Calculated properties

[r2SCAN+D3(BJ)-ATM] CuCd2GaTe4 in I-42m: volume = 31 Å³ per atom
[MACE-MPA-0 (machine-learned potential)] YAgOS in R-3m: volume = 18 Å³ per atom
[optPBE-vdW] Ta2Ti2C3 in R3m: volume = 12 Å³ per atom
[PBEsol] Ca3SSe2 in P-3m1, at 1 GPa: volume = 24 Å³ per atom